Calculated properties

orthorhombic CoSb2, r2SCAN structure, axes c < a < b
functional: r2SCAN + Boltzmann transport with a constant mean free path
remark: this method missed its lab check; a component's sign depends on the scattering that is assumed; so anisotropic that a polycrystal's value can lie far from the mean
initial slope dρ_H/dB of the ordinary Hall resistivity for B ∥ a at 295 K (negative if electron-like): 0.979 ×10⁻¹⁰ m³/C
ordinary Hall effect (OHE) coefficient in a weak b-axis magnetic field at 295 K (negative for electrons): 1.04 ×10⁻¹⁰ m³/C
normal Hall coefficient at 295 K in a weak magnetic field parallel to c (negative for n-type conduction): 21.1 ×10⁻¹⁰ m³/C
direction-averaged initial slope dρ_H/dB of the ordinary Hall resistivity at 295 K (negative if electron-like): 7.69 ×10⁻¹⁰ m³/C

rhodium lead selenide (Rh3Pb2Se2) in R-3m, rhombohedral, r2SCAN structure
functional: LAK + Boltzmann transport with a constant relaxation time
remark: the same calculation in r2SCAN missed its lab check on Hall coefficients for a constant mean free path; the mean Hall coefficient's sign depends on the scattering that is assumed
initial slope dρ_H/dB of the ordinary Hall resistivity for B ∥ a at 295 K (negative if electron-like): 8.35 ×10⁻¹⁰ m³/C
normal Hall coefficient at 295 K in a weak magnetic field parallel to c (negative for n-type conduction): 8.44 ×10⁻¹⁰ m³/C
direction-averaged initial slope dρ_H/dB of the ordinary Hall resistivity at 295 K (negative if electron-like): 8.38 ×10⁻¹⁰ m³/C

Al3Ni in Pnma, r2SCAN structure, axes c < a < b
functional: HSE06 + Boltzmann transport with a constant mean free path
remark: the same calculation in r2SCAN missed its lab check; a component's sign depends on the scattering that is assumed
initial slope dρ_H/dB of the ordinary Hall resistivity for B ∥ a at 295 K (negative if electron-like): 6.88 ×10⁻¹⁰ m³/C
ordinary Hall effect (OHE) coefficient in a weak b-axis magnetic field at 295 K (negative for electrons): 1.94 ×10⁻¹⁰ m³/C
normal Hall coefficient at 295 K in a weak magnetic field parallel to c (negative for n-type conduction): 3.31 ×10⁻¹⁰ m³/C
direction-averaged initial slope dρ_H/dB of the ordinary Hall resistivity at 295 K (negative if electron-like): 4.04 ×10⁻¹⁰ m³/C

ZrNiH in Cmcm, r2SCAN structure, axes a < c < b
functional: PBEsol + Boltzmann transport with a constant mean free path
remark: the same calculation in r2SCAN missed its lab check; so anisotropic that a polycrystal's value can lie far from the mean
initial slope dρ_H/dB of the ordinary Hall resistivity for B ∥ a at 295 K (negative if electron-like): -0.160 ×10⁻¹⁰ m³/C
ordinary Hall effect (OHE) coefficient in a weak b-axis magnetic field at 295 K (negative for electrons): 0.082 ×10⁻¹⁰ m³/C
normal Hall coefficient at 295 K in a weak magnetic field parallel to c (negative for n-type conduction): 2.47 ×10⁻¹⁰ m³/C
direction-averaged initial slope dρ_H/dB of the ordinary Hall resistivity at 295 K (negative if electron-like): 0.797 ×10⁻¹⁰ m³/C

zirconium antimonide (Zr2Sb) in I4/mmm, tetragonal, r2SCAN structure
functional: r2SCAN+SOC + Boltzmann transport with a constant mean free path
remark: the same calculation in r2SCAN missed its lab check; so anisotropic that a polycrystal's value can lie far from the mean
initial slope dρ_H/dB of the ordinary Hall resistivity for B ∥ a at 295 K (negative if electron-like): 4.68 ×10⁻¹⁰ m³/C
normal Hall coefficient at 295 K in a weak magnetic field parallel to c (negative for n-type conduction): 0.421 ×10⁻¹⁰ m³/C
direction-averaged initial slope dρ_H/dB of the ordinary Hall resistivity at 295 K (negative if electron-like): 3.26 ×10⁻¹⁰ m³/C

La-Pd-Ga compound LaPdGa6 in P4/mmm, tetragonal, r2SCAN structure
functional: r2SCAN + Boltzmann transport with a constant relaxation time
remark: this method missed its lab check on Hall coefficients for a constant mean free path; so anisotropic that a polycrystal's value can lie far from the mean
initial slope dρ_H/dB of the ordinary Hall resistivity for B ∥ a at 295 K (negative if electron-like): 4.66 ×10⁻¹⁰ m³/C
normal Hall coefficient at 295 K in a weak magnetic field parallel to c (negative for n-type conduction): 2.14 ×10⁻¹⁰ m³/C
direction-averaged initial slope dρ_H/dB of the ordinary Hall resistivity at 295 K (negative if electron-like): 3.82 ×10⁻¹⁰ m³/C

Ir2Si in Pnma, r2SCAN structure, axes b < a < c
functional: r2SCAN + Boltzmann transport with a constant relaxation time
remark: this method missed its lab check on Hall coefficients for a constant mean free path; a component's sign depends on the scattering that is assumed
initial slope dρ_H/dB of the ordinary Hall resistivity for B ∥ a at 295 K (negative if electron-like): 4.38 ×10⁻¹⁰ m³/C
ordinary Hall effect (OHE) coefficient in a weak b-axis magnetic field at 295 K (negative for electrons): 2.02 ×10⁻¹⁰ m³/C
normal Hall coefficient at 295 K in a weak magnetic field parallel to c (negative for n-type conduction): 1.02 ×10⁻¹⁰ m³/C
direction-averaged initial slope dρ_H/dB of the ordinary Hall resistivity at 295 K (negative if electron-like): 2.48 ×10⁻¹⁰ m³/C

hcp Ca in P63/mmc, r2SCAN structure
functional: LAK + Boltzmann transport with a constant mean free path
remark: the same calculation in r2SCAN missed its lab check; the mean Hall coefficient's sign depends on the scattering that is assumed
initial slope dρ_H/dB of the ordinary Hall resistivity for B ∥ a at 295 K (negative if electron-like): -0.316 ×10⁻¹⁰ m³/C
normal Hall coefficient at 295 K in a weak magnetic field parallel to c (negative for n-type conduction): -0.397 ×10⁻¹⁰ m³/C
direction-averaged initial slope dρ_H/dB of the ordinary Hall resistivity at 295 K (negative if electron-like): -0.343 ×10⁻¹⁰ m³/C

calcium antimonide (CaSb2) in P21/m, monoclinic, r2SCAN structure, axes b < a < c
functional: PBEsol + Boltzmann transport with a constant relaxation time
remark: the same calculation in r2SCAN missed its lab check on Hall coefficients for a constant mean free path; without dispersion, so weakly bound layers or chains may lie too far apart; a component's sign depends on the scattering that is assumed; so anisotropic that a polycrystal's value can lie far from the mean
direction-averaged initial slope dρ_H/dB of the ordinary Hall resistivity at 295 K (negative if electron-like): 13.9 ×10⁻¹⁰ m³/C

Y-Rh-Ga compound Y3Rh3Ga8 in Immm, orthorhombic, r2SCAN structure, axes a < b < c
functional: HSE06 + Boltzmann transport with a constant mean free path
remark: the same calculation in r2SCAN missed its lab check; the mean Hall coefficient's sign depends on the scattering that is assumed
initial slope dρ_H/dB of the ordinary Hall resistivity for B ∥ a at 295 K (negative if electron-like): -3.92 ×10⁻¹⁰ m³/C
ordinary Hall effect (OHE) coefficient in a weak b-axis magnetic field at 295 K (negative for electrons): 2.29 ×10⁻¹⁰ m³/C
normal Hall coefficient at 295 K in a weak magnetic field parallel to c (negative for n-type conduction): 1.74 ×10⁻¹⁰ m³/C
direction-averaged initial slope dρ_H/dB of the ordinary Hall resistivity at 295 K (negative if electron-like): 0.034 ×10⁻¹⁰ m³/C

Cd-In compound Cd3In in Pm-3m, cubic, r2SCAN structure
functional: r2SCAN + Boltzmann transport with a constant mean free path
remark: this method missed its lab check; the lattice has imaginary phonons at 295 K in one or more functionals; the bands' parts of the mean Hall coefficient nearly cancel, so unequal scattering could change even its sign
ordinary Hall coefficient for ω_cτ ≪ 1 at 295 K (R_H < 0 for electrons): -0.210 ×10⁻¹⁰ m³/C

zirconium arsenide (Zr7As4) in C2/m, monoclinic, r2SCAN structure, axes b < c < a
functional: HSE06 + Boltzmann transport with a constant mean free path
remark: the same calculation in r2SCAN missed its lab check; a component's sign depends on the scattering that is assumed; so anisotropic that a polycrystal's value can lie far from the mean
direction-averaged initial slope dρ_H/dB of the ordinary Hall resistivity at 295 K (negative if electron-like): 3.31 ×10⁻¹⁰ m³/C

LaHg3 in P63/mmc, r2SCAN structure
functional: PBEsol + Boltzmann transport with a constant relaxation time
remark: the same calculation in r2SCAN missed its lab check on Hall coefficients for a constant mean free path; the mean Hall coefficient's sign depends on the scattering that is assumed
initial slope dρ_H/dB of the ordinary Hall resistivity for B ∥ a at 295 K (negative if electron-like): -1.68 ×10⁻¹⁰ m³/C
normal Hall coefficient at 295 K in a weak magnetic field parallel to c (negative for n-type conduction): -0.926 ×10⁻¹⁰ m³/C
direction-averaged initial slope dρ_H/dB of the ordinary Hall resistivity at 295 K (negative if electron-like): -1.43 ×10⁻¹⁰ m³/C

TiNiGe in Pnma, r2SCAN structure, axes b < a < c
functional: PBEsol + Boltzmann transport with a constant relaxation time
remark: the same calculation in r2SCAN missed its lab check on Hall coefficients for a constant mean free path; so anisotropic that a polycrystal's value can lie far from the mean
initial slope dρ_H/dB of the ordinary Hall resistivity for B ∥ a at 295 K (negative if electron-like): -137 ×10⁻¹⁰ m³/C
ordinary Hall effect (OHE) coefficient in a weak b-axis magnetic field at 295 K (negative for electrons): 43.8 ×10⁻¹⁰ m³/C
normal Hall coefficient at 295 K in a weak magnetic field parallel to c (negative for n-type conduction): 40.6 ×10⁻¹⁰ m³/C
direction-averaged initial slope dρ_H/dB of the ordinary Hall resistivity at 295 K (negative if electron-like): -17.6 ×10⁻¹⁰ m³/C

δ-Pd2Al3 in P-3m1, r2SCAN structure
functional: r2SCAN + Boltzmann transport with a constant mean free path
remark: this method missed its lab check
initial slope dρ_H/dB of the ordinary Hall resistivity for B ∥ a at 295 K (negative if electron-like): 1.96 ×10⁻¹⁰ m³/C
normal Hall coefficient at 295 K in a weak magnetic field parallel to c (negative for n-type conduction): 3.27 ×10⁻¹⁰ m³/C
direction-averaged initial slope dρ_H/dB of the ordinary Hall resistivity at 295 K (negative if electron-like): 2.39 ×10⁻¹⁰ m³/C

Lu-Au compound LuAu3 in Pmmn, orthorhombic, r2SCAN structure, axes a < c < b
functional: r2SCAN + Boltzmann transport with a constant mean free path
remark: this method missed its lab check; the mean Hall coefficient's sign depends on the scattering that is assumed; the bands' parts of the mean Hall coefficient nearly cancel, so unequal scattering could change even its sign
initial slope dρ_H/dB of the ordinary Hall resistivity for B ∥ a at 295 K (negative if electron-like): -0.493 ×10⁻¹⁰ m³/C
ordinary Hall effect (OHE) coefficient in a weak b-axis magnetic field at 295 K (negative for electrons): 0.268 ×10⁻¹⁰ m³/C
normal Hall coefficient at 295 K in a weak magnetic field parallel to c (negative for n-type conduction): 2.33 ×10⁻¹⁰ m³/C
direction-averaged initial slope dρ_H/dB of the ordinary Hall resistivity at 295 K (negative if electron-like): 0.701 ×10⁻¹⁰ m³/C